Computed values

| compound | system | theory | remark | barrier to permeation (highest point of the easiest path through the glass, relative to the free gas) [eV] | barrier to diffusion (highest point of the easiest path through the glass, relative to the lowest site) [eV] |
|---|---|---|---|---|---|
| amorphous ZrSiO4 | one N2 molecule, at one cell's bottleneck, centred 1.91 Å from the nearest atom of the undisturbed glass, closest contact N to O 2.21 Å | PBE0-D3(BJ) on r2SCAN+rVV10 geometries | not checked against measurements; a learned potential made the glass; bonds of the glass change; what the saddle joins is unconfirmed; the barrier is only a lower bound for its path | 2.36 | 2.16 |
| GeS2 in non-crystalline form | one Kr atom, at one cell's bottleneck, in a ring of 12 Ge and 12 S atoms, centred 2.74 Å from the nearest atom of the undisturbed glass, closest contact Kr to S 3.21 Å | rev-vdW-DF2 on r2SCAN+rVV10 geometries | not checked against measurements; a learned potential made the glass | 0.30 | 0.62 |